1. CoPdPt₂N [P4/mmm]: HSE06 (remark: doubtful; without LO-TO splitting) highest zone-center phonon 617 cm-1